Calculated properties

Crystal  Symmetry  Theory  Energy relative to the Ibam structure [meV/atom]
cubic beryllium dichloride  Fm$\bar{3}$m  PBE+D3  1092